Relaxed structures from a DFT study of Mn on In's site at the P core of the Lomer edge dislocation in InP (F-43m)

They can include metastable forms and reference structures, such as a clean host or a free molecule. Learned potentials proposed many of the starting structures, and made any amorphous part.

The defect in the dipole's cell (In279MnP280, charge -2, net moment 4.1 μB), relaxed in r2SCAN:
560
Lattice="20.6708 -20.9767 -2.0937 20.6722 20.9767 2.0832 0 0 16.707" pbc="T T T"
In 20.703 -18.756 -0.006
P 22.862 -17.252 -0.007
P 18.733 -17.197 -0.005
In 21.268 -12.765 -0.006
In 25.402 -12.796 -0.007
In 17.208 -12.644 -0.005
In 13.131 -12.447 -0.004
P 23.351 -11.255 -0.006
P 27.556 -11.344 -0.007
P 19.283 -11.198 -0.006
P 11.022 -11.092 -0.003
P 15.231 -11.095 -0.005
In 8.949 -6.912 -0.003
In 13.094 -6.912 -0.004
In 17.192 -6.827 -0.005
In 21.209 -6.734 -0.006
In 25.376 -6.723 -0.005
In 29.631 -6.619 -0.003
In 33.757 -6.62 -0.004
P 11.021 -5.532 -0.004
P 6.931 -5.43 -0.002
P 15.112 -5.43 -0.004
P 19.129 -5.224 -0.005
P 23.243 -5.22 -0.006
P 27.428 -5.17 -0.002
P 35.959 -5.17 -0.003
In 9.652 -1.22 -0.003
In 12.391 -1.22 -0.003
In 1.565 -0.759 -0.001
In 5.723 -0.841 -0.002
In 16.32 -0.841 -0.004
In 20.479 -0.759 -0.005
In 24.694 -0.729 -0.002
In 28.964 -0.677 0.032
In 34.422 -0.676 0.028
In 38.694 -0.728 -0.007
P 31.694 -5.02 0.087
P 20.231 -20.2 2.082
In 23.127 -15.778 2.081
In 19.007 -15.735 2.083
P 25.282 -14.307 2.081
P 21.115 -14.24 2.083
P 17.116 -14.077 2.083
In 27.563 -9.784 2.08
In 11.022 -9.688 2.085
In 15.219 -9.69 2.084
In 19.299 -9.75 2.083
In 23.373 -9.75 2.082
P 8.921 -8.319 2.086
P 13.122 -8.319 2.084
P 17.272 -8.25 2.084
P 21.316 -8.215 2.082
P 25.457 -8.249 2.081
P 29.624 -8.198 2.08
In 11.022 -4.123 2.085
In 7.061 -4.01 2.086
In 14.982 -4.011 2.084
In 18.901 -3.759 2.083
In 23.024 -3.731 2.082
In 27.3 -3.633 2.081
In 36.089 -3.632 2.078
Mn 31.695 -3.487 2.083
P 9.072 -2.573 2.085
P 12.972 -2.573 2.085
P 5.253 -2.275 2.086
P 16.79 -2.275 2.084
P 20.882 -2.215 2.083
P 25.05 -2.203 2.082
P 38.338 -2.203 2.078
P 29.415 -2.147 2.082
P 33.976 -2.144 2.081
In 8.506 2.014 2.086
In 13.538 2.014 2.084
In 4.213 2.188 2.087
In 17.831 2.188 2.083
In 22.013 2.22 2.083
In 26.098 2.254 2.082
In 37.29 2.254 2.079
In 29.919 2.749 2.082
In 33.468 2.75 2.08
P 11.022 3.212 2.085
P 6.461 3.616 2.086
P 15.584 3.616 2.084
P 19.854 3.724 2.084
P 23.983 3.779 2.082
P 27.812 4.072 2.082
P 35.575 4.072 2.078
P 31.693 4.47 2.08
In 8.947 8.018 2.086
In 13.097 8.018 2.085
In 17.314 8.181 2.085
In 21.448 8.211 2.083
In 25.507 8.333 2.083
In 29.585 8.53 2.081
P 11.022 9.611 2.086
P 15.16 9.633 2.087
P 19.365 9.721 2.084
P 23.432 9.779 2.083
P 27.485 9.882 2.081
In 25.524 14.15 2.082
In 21.506 14.243 2.083
In 17.339 14.254 2.087
P 19.473 15.756 2.084
P 23.587 15.753 2.082
P 31.693 -5.021 4.075
In 28.963 -0.676 4.131
In 34.425 -0.674 4.131
In 20.703 -18.757 4.17
P 22.862 -17.253 4.17
P 18.733 -17.198 4.171
In 21.268 -12.765 4.171
In 25.402 -12.796 4.169
In 17.208 -12.644 4.171
In 13.13 -12.447 4.173
P 23.351 -11.255 4.17
P 27.556 -11.344 4.167
P 19.283 -11.198 4.171
P 11.022 -11.092 4.174
P 15.231 -11.095 4.172
In 8.949 -6.912 4.174
In 13.094 -6.912 4.173
In 17.192 -6.827 4.172
In 21.209 -6.734 4.17
In 25.376 -6.723 4.167
In 29.629 -6.62 4.163
In 33.757 -6.619 4.163
P 11.022 -5.532 4.173
P 6.931 -5.43 4.175
P 15.112 -5.43 4.173
P 19.128 -5.224 4.172
P 23.243 -5.22 4.17
P 27.427 -5.17 4.164
P 35.959 -5.169 4.161
In 9.652 -1.22 4.173
In 12.392 -1.22 4.173
In 1.565 -0.759 4.175
In 5.723 -0.841 4.175
In 16.32 -0.841 4.172
In 20.479 -0.759 4.17
In 24.694 -0.729 4.167
In 38.694 -0.728 4.162
P 7.935 0.621 4.174
P 14.109 0.621 4.173
P 3.754 0.743 4.176
P 18.29 0.743 4.171
P 22.485 0.776 4.171
P 26.7 0.84 4.169
P 36.689 0.841 4.166
P 30.575 1.366 4.168
P 32.811 1.365 4.165
In 11.022 4.81 4.173
In 6.657 5.111 4.175
In 15.388 5.11 4.173
In 19.589 5.199 4.172
In 23.709 5.242 4.171
In 27.698 5.505 4.17
In 35.69 5.505 4.166
In 31.694 5.822 4.168
P 8.922 6.447 4.174
P 13.123 6.447 4.173
P 17.433 6.67 4.173
P 21.601 6.736 4.171
P 25.599 6.9 4.171
P 29.59 7.138 4.169
P 33.798 7.138 4.168
In 11.023 11.185 4.174
In 15.153 11.192 4.173
In 19.343 11.226 4.172
In 23.416 11.227 4.171
In 27.497 11.286 4.17
P 17.259 12.727 4.173
P 25.443 12.727 4.17
P 13.092 12.779 4.173
P 21.399 12.762 4.171
In 19.692 17.246 4.172
In 23.814 17.218 4.17
P 21.834 18.762 4.171
P 29.622 -8.201 6.247
In 36.109 -3.656 6.247
In 31.694 -3.551 6.204
P 29.369 -2.111 6.246
P 34.017 -2.111 6.246
In 33.469 2.749 6.248
P 20.23 -20.201 6.259
In 23.126 -15.778 6.258
In 19.007 -15.735 6.259
P 25.282 -14.307 6.257
P 21.115 -14.241 6.259
P 17.116 -14.077 6.26
In 23.372 -9.751 6.258
In 27.558 -9.788 6.254
In 11.022 -9.688 6.262
In 15.219 -9.691 6.261
In 19.299 -9.75 6.26
P 8.921 -8.319 6.263
P 13.122 -8.319 6.261
P 17.272 -8.25 6.261
P 21.316 -8.215 6.259
P 25.457 -8.249 6.256
In 11.022 -4.123 6.261
In 7.061 -4.01 6.263
In 14.982 -4.011 6.261
In 18.901 -3.759 6.26
In 23.023 -3.731 6.257
In 27.278 -3.656 6.25
P 9.072 -2.573 6.262
P 12.972 -2.573 6.262
P 5.253 -2.275 6.263
P 16.79 -2.275 6.261
P 20.882 -2.214 6.259
P 25.049 -2.201 6.257
P 38.337 -2.2 6.253
In 8.506 2.014 6.262
In 13.539 2.014 6.261
In 4.213 2.188 6.264
In 17.832 2.188 6.26
In 22.013 2.22 6.259
In 26.099 2.254 6.255
In 37.29 2.254 6.251
In 29.918 2.75 6.251
P 11.023 3.212 6.262
P 6.461 3.616 6.263
P 15.584 3.616 6.261
P 19.854 3.724 6.26
P 23.983 3.778 6.259
P 27.812 4.073 6.258
P 35.575 4.072 6.254
P 31.694 4.469 6.255
In 8.947 8.018 6.262
In 13.097 8.018 6.261
In 17.314 8.18 6.261
In 21.448 8.211 6.259
In 25.507 8.333 6.259
In 29.585 8.53 6.257
P 11.022 9.611 6.261
P 15.16 9.633 6.26
P 19.365 9.721 6.26
P 23.433 9.779 6.259
P 27.485 9.882 6.258
In 25.524 14.15 6.258
In 21.506 14.243 6.26
In 17.339 14.254 6.259
P 19.473 15.757 6.26
P 23.587 15.753 6.259
In 20.702 -18.757 8.347
P 22.862 -17.252 8.346
P 18.733 -17.198 8.348
In 21.267 -12.766 8.347
In 25.401 -12.797 8.345
In 17.208 -12.644 8.348
In 13.13 -12.448 8.35
P 23.351 -11.255 8.346
P 27.556 -11.344 8.343
P 19.283 -11.198 8.348
P 15.23 -11.095 8.349
In 13.094 -6.912 8.35
In 17.191 -6.827 8.349
In 21.208 -6.734 8.347
In 25.369 -6.728 8.345
In 29.595 -6.652 8.341
In 33.792 -6.652 8.34
P 15.112 -5.43 8.349
P 19.128 -5.223 8.348
P 23.241 -5.219 8.347
P 27.422 -5.17 8.344
P 35.964 -5.17 8.341
P 31.693 -5.06 8.338
In 16.32 -0.841 8.349
In 20.479 -0.759 8.348
In 24.693 -0.73 8.345
In 28.966 -0.657 8.335
In 34.421 -0.657 8.334
In 38.694 -0.729 8.341
P 14.109 0.621 8.35
P 18.29 0.743 8.348
P 22.485 0.776 8.348
P 26.698 0.84 8.346
P 36.689 0.84 8.342
P 30.576 1.376 8.346
P 32.809 1.375 8.342
In 15.388 5.11 8.349
In 19.59 5.198 8.349
In 23.709 5.241 8.347
In 27.698 5.506 8.346
In 35.689 5.505 8.342
In 31.694 5.821 8.343
P 13.123 6.447 8.349
P 17.434 6.669 8.349
P 21.601 6.736 8.348
P 25.599 6.9 8.348
P 29.59 7.138 8.345
P 33.797 7.137 8.344
In 11.023 11.18 8.349
In 15.157 11.188 8.347
In 19.343 11.226 8.348
In 23.416 11.227 8.348
In 27.497 11.286 8.347
P 17.259 12.727 8.347
P 25.443 12.727 8.347
P 13.093 12.776 8.341
P 21.399 12.762 8.348
In 19.692 17.246 8.347
In 23.814 17.218 8.347
P 21.833 18.763 8.347
P 11.022 -11.092 8.35
In 8.949 -6.912 8.351
P 11.021 -5.532 8.35
P 6.931 -5.429 8.351
In 9.652 -1.22 8.35
In 12.391 -1.22 8.35
In 1.565 -0.759 8.352
In 5.723 -0.841 8.351
P 7.935 0.622 8.351
P 3.754 0.743 8.352
In 11.023 4.809 8.35
In 6.656 5.11 8.351
P 8.922 6.447 8.35
P 20.23 -20.2 10.436
In 23.126 -15.778 10.435
In 19.007 -15.735 10.437
P 25.282 -14.306 10.434
P 21.115 -14.24 10.436
P 17.116 -14.077 10.437
In 23.371 -9.751 10.435
In 27.555 -9.793 10.434
In 11.021 -9.688 10.439
In 15.218 -9.691 10.437
In 19.299 -9.75 10.436
P 8.921 -8.319 10.439
P 13.122 -8.319 10.438
P 17.272 -8.25 10.437
P 21.316 -8.215 10.436
P 25.456 -8.25 10.434
P 29.621 -8.207 10.434
In 11.022 -4.123 10.438
In 7.061 -4.01 10.44
In 14.982 -4.011 10.438
In 18.901 -3.759 10.437
In 23.022 -3.732 10.435
In 27.273 -3.658 10.435
In 36.113 -3.658 10.432
In 31.693 -3.515 10.434
P 9.071 -2.573 10.439
P 12.972 -2.573 10.438
P 5.253 -2.275 10.44
P 16.79 -2.275 10.437
P 20.883 -2.214 10.436
P 25.049 -2.2 10.436
P 38.337 -2.2 10.431
P 29.365 -2.107 10.435
P 34.02 -2.108 10.434
In 8.506 2.013 10.439
In 13.539 2.014 10.438
In 4.213 2.188 10.441
In 17.832 2.188 10.437
In 22.013 2.22 10.437
In 26.099 2.254 10.435
In 37.289 2.254 10.432
In 29.917 2.753 10.436
In 33.469 2.752 10.432
P 11.023 3.212 10.438
P 6.461 3.616 10.44
P 15.584 3.616 10.438
P 19.854 3.724 10.437
P 23.983 3.779 10.436
P 27.811 4.074 10.436
P 35.575 4.073 10.431
P 31.693 4.471 10.434
In 8.946 8.016 10.438
In 13.099 8.016 10.438
In 17.315 8.18 10.437
In 21.448 8.211 10.436
In 25.508 8.333 10.436
In 29.585 8.529 10.434
P 11.022 9.61 10.437
P 15.16 9.633 10.436
P 19.365 9.721 10.437
P 23.433 9.779 10.436
P 27.485 9.882 10.435
In 17.347 14.249 10.436
In 21.507 14.243 10.436
In 25.524 14.15 10.435
P 19.474 15.758 10.436
P 23.587 15.753 10.435
In 20.702 -18.756 12.524
P 22.861 -17.252 12.523
P 18.732 -17.198 12.525
In 21.268 -12.765 12.525
In 25.401 -12.797 12.523
In 17.208 -12.644 12.525
In 13.13 -12.447 12.527
P 23.351 -11.255 12.524
P 27.556 -11.344 12.524
P 19.283 -11.198 12.525
P 11.022 -11.092 12.527
P 15.231 -11.095 12.526
In 8.949 -6.912 12.528
In 13.094 -6.912 12.526
In 17.191 -6.827 12.526
In 21.208 -6.734 12.524
In 25.369 -6.728 12.524
In 29.595 -6.652 12.527
In 33.792 -6.652 12.526
P 11.021 -5.532 12.527
P 6.931 -5.429 12.528
P 15.112 -5.43 12.526
P 19.128 -5.223 12.525
P 23.241 -5.219 12.524
P 27.422 -5.17 12.526
P 35.964 -5.17 12.523
P 31.693 -5.06 12.531
In 9.652 -1.22 12.527
In 12.391 -1.22 12.527
In 1.565 -0.759 12.53
In 5.723 -0.841 12.528
In 16.32 -0.841 12.526
In 20.479 -0.759 12.525
In 24.693 -0.73 12.527
In 28.966 -0.656 12.534
In 34.421 -0.657 12.533
In 38.694 -0.729 12.522
P 7.935 0.621 12.527
P 14.109 0.621 12.526
P 3.754 0.743 12.529
P 18.29 0.743 12.525
P 22.485 0.776 12.525
P 26.698 0.84 12.525
P 36.689 0.841 12.522
P 30.576 1.376 12.526
P 32.809 1.375 12.522
In 11.022 4.809 12.527
In 6.656 5.11 12.528
In 15.389 5.11 12.526
In 19.589 5.199 12.526
In 23.709 5.241 12.525
In 27.698 5.506 12.525
In 35.689 5.505 12.521
In 31.694 5.821 12.524
P 8.921 6.448 12.527
P 13.123 6.447 12.527
P 17.433 6.67 12.526
P 21.601 6.736 12.525
P 25.599 6.9 12.525
P 29.59 7.137 12.523
P 33.797 7.137 12.522
In 11.022 11.174 12.527
In 15.161 11.183 12.527
In 19.344 11.225 12.525
In 23.416 11.227 12.524
In 27.497 11.286 12.523
P 17.259 12.727 12.526
P 25.443 12.727 12.524
P 13.094 12.77 12.527
P 21.399 12.762 12.525
In 19.693 17.245 12.525
In 23.814 17.218 12.524
P 21.832 18.763 12.524
P 20.231 -20.2 14.613
In 23.126 -15.778 14.612
In 19.007 -15.735 14.614
P 25.282 -14.307 14.612
P 21.115 -14.24 14.613
P 17.116 -14.077 14.613
In 23.372 -9.751 14.613
In 27.558 -9.788 14.614
In 11.022 -9.688 14.615
In 15.219 -9.69 14.614
In 19.299 -9.75 14.613
P 8.921 -8.319 14.616
P 13.122 -8.319 14.615
P 17.272 -8.25 14.614
P 21.316 -8.215 14.613
P 25.457 -8.249 14.613
P 29.623 -8.201 14.62
In 11.022 -4.123 14.615
In 7.061 -4.011 14.616
In 14.982 -4.011 14.615
In 18.901 -3.759 14.614
In 23.023 -3.731 14.614
In 27.277 -3.656 14.62
In 36.109 -3.656 14.618
P 9.071 -2.573 14.616
P 12.972 -2.573 14.615
P 5.253 -2.275 14.617
P 16.79 -2.275 14.614
P 20.882 -2.214 14.613
P 25.049 -2.2 14.615
P 38.337 -2.2 14.61
P 29.368 -2.111 14.623
P 34.017 -2.112 14.621
In 8.505 2.013 14.616
In 13.539 2.013 14.615
In 4.212 2.188 14.617
In 17.832 2.188 14.613
In 22.013 2.22 14.614
In 26.099 2.254 14.617
In 37.289 2.254 14.612
In 29.918 2.75 14.621
In 33.469 2.749 14.617
P 11.022 3.212 14.615
P 6.46 3.616 14.617
P 15.584 3.616 14.615
P 19.854 3.724 14.614
P 23.983 3.778 14.613
P 27.812 4.073 14.613
P 35.574 4.072 14.609
P 31.694 4.468 14.612
In 8.946 8.016 14.616
In 13.098 8.016 14.616
In 17.315 8.179 14.615
In 21.448 8.211 14.613
In 25.507 8.333 14.613
In 29.585 8.53 14.611
P 11.022 9.61 14.617
P 15.16 9.632 14.617
P 19.365 9.721 14.614
P 23.432 9.779 14.613
P 27.485 9.882 14.612
In 25.524 14.15 14.612
In 17.347 14.249 14.616
In 21.507 14.243 14.613
P 19.474 15.758 14.614
P 23.587 15.753 14.612
In 31.692 -3.551 14.665
P 7.935 0.621 16.704
P 14.109 0.621 16.703
P 3.754 0.743 16.706
P 18.289 0.743 16.702
P 22.484 0.776 16.702
P 26.7 0.839 16.702
P 36.687 0.84 16.699
P 30.576 1.365 16.703
P 32.811 1.366 16.701
In 11.022 4.809 16.704
In 6.656 5.11 16.705
In 15.388 5.11 16.703
In 19.589 5.199 16.703
In 23.709 5.242 16.701
In 27.698 5.505 16.702
In 35.689 5.505 16.698
In 31.694 5.822 16.7
P 8.922 6.447 16.705
P 13.123 6.447 16.704
P 17.433 6.67 16.704
P 21.601 6.736 16.701
P 25.599 6.9 16.701
P 29.59 7.138 16.699
P 33.798 7.138 16.698
In 11.022 11.18 16.705
In 15.158 11.188 16.706
In 19.343 11.226 16.703
In 23.416 11.227 16.701
In 27.497 11.286 16.7
P 17.259 12.727 16.705
P 25.443 12.727 16.7
P 13.093 12.775 16.713
P 21.399 12.762 16.702
In 19.692 17.246 16.704
In 23.814 17.218 16.701
P 21.833 18.763 16.701
